compound  functional  result
Pd3Sn(111) (Pm-3m) deposited on Ho2O2Se(0001) (P-3m1)  r2SCAN+rVV10  shortest distance across 2.24 Å; interface dipole 1.02 eV
MgBr2(0001) (P-3m1) deposited on K2HgO2(001) (I4/mmm)  r2SCAN+rVV10  work of separation 0.181 J/m²; shortest distance across 3.36 Å; interface dipole 0.172 eV